First-principles data

* Y5N3F4 (space group R-3m, rhombohedral): r2SCAN+D4 lowest of the three principal plasma energies 0.81 eV, second-highest principal plasma energy divided by the highest 1, flat-surface solar absorptance 53 %
* Li7N2H (space group R-3m, rhombohedral): r2SCAN+rVV10 formation energy from the elements -0.43 eV per atom
* Bi2PTe3I3 (space group P31m, trigonal): rev-vdW-DF2 density ρ 6.21 g/cm3, formation energy ΔE_cp relative to the most competing phases 46 meV/atom
* ZnAs2Cl2 (space group R-3m, rhombohedral): rev-vdW-DF2 formation energy from the elements -0.73 eV per atom
* Pt2Au4Ga (space group Cmmm, orthorhombic): r2SCAN meta-GGA net spin moment 0.00 μB per atom
* AcB4 (space group P4/mbm, tetragonal): r2SCAN meta-GGA net spin moment 0.00 μB per atom
* perovskite sodium magnesium hydride: r2SCAN meta-GGA lattice contribution to the thermal conductivity at 300 K, maximized over direction (Boltzmann equation, r2SCAN functional) 6.33 W/m-K
* tin diselenide (space group R-3m, rhombohedral): r2SCAN+rVV10 elastic shear modulus 18 GPa, E 46 GPa
* ScGaS3 (space group Cc, monoclinic): HSE06 hybrid DFT calculated direct gap E_g^dir 3.22 eV
* tantalum oxynitride (space group P2_1/c, monoclinic): HSE06 hybrid DFT calculated band gap 2.20 eV [lab value: TaON (phase not stated): band gap = 2.4 eV (n-type)]
* Ta4GeTe (space group P4/nmm, tetragonal), (0 0 1) surface plane: r2SCAN+rVV10 surface energy per unit area 0.26 J m-2
* Al4AsP3 (space group Amm2, orthorhombic), (1 1 3) surface plane: r2SCAN+rVV10 (remark: may be polar) surface energy per unit area 1.41 J m-2
* vanadium dioxide (space group I4/m, tetragonal): r2SCAN meta-GGA maximum magnetic moment on an individual atom 0.85 μB, volume magnetization μ_0M 0.33 T, magnitude of the spin polarization at the Fermi level 100 %, energetic preference for ferromagnetism over the lowest-lying alternative ordering 7 meV per magnetic atom
* C49 TiSi2 (space group Cmcm), spin-orbit: if heavy: anisotropic Eliashberg theory in r2SCAN r2SCAN superconducting critical temperature from the anisotropic Eliashberg equations with any spin–orbit coupling (SOC) correction applied 0.0 K
* Co2Al4O9 (space group C2/m, monoclinic): r2SCAN meta-GGA net spin moment 0.00 μB per atom
* Cs2CdSiO4 (space group C222_1, orthorhombic): HSE06 hybrid DFT calculated band gap 4.48 eV
* Cr2RuO6 (space group P4_2/mnm, tetragonal): r2SCAN+U net spin moment 0.22 μB per atom
* lithium metasilicate (space group Cmc2_1, orthorhombic): DD-r2SCANH calculated band gap 9.62 eV
* LaBiO3 (space group R3c), temperature: 300: r2SCAN meta-GGA lattice contribution to the thermal conductivity at 300 K, maximized over direction (Boltzmann equation, r2SCAN functional) 2.68 W/m-K, isotropic average of the lattice thermal conductivity tensor at 300 K without isotopic disorder (phonon Boltzmann equation, r2SCAN meta-GGA) 2.53 W/m-K, 4ph scattering rate Γ_4ph normalised by the total rate for heat-carrying modes at 300 K (BTE with r2SCAN force constants) 9.5 %, mean free path above which phonons carry half of the heat at 300 K (Boltzmann transport, r²SCAN) 16.7 nm, r2SCAN phonon thermal conductivity in the a direction at 300 K from Boltzmann transport theory 2.68 W/m-K, r2SCAN lattice thermal conductivity κ_L in the b direction at 300 K from the phonon Boltzmann equation 2.68 W/m-K
* nitrosonium hexafluorophosphate (space group P2_1, monoclinic), (0 0 1) surface plane: r2SCAN+rVV10 surface energy per unit area 0.15 J m-2
* Nb3W (space group Fm-3m, cubic): DFT (PBEsol) elastic shear modulus 45 GPa, E 127 GPa
* Ta4W3 (space group P6/mmm): r2SCAN meta-GGA compression modulus 240 GPa
* La2HfTiO4N2 (space group P2_1, monoclinic): r2SCAN meta-GGA cell volume per atom 13.1 A^3/atom
* CuAuGa2Te4 (space group Pc, monoclinic): HSE06 hybrid DFT cell volume per atom 28.8 A^3/atom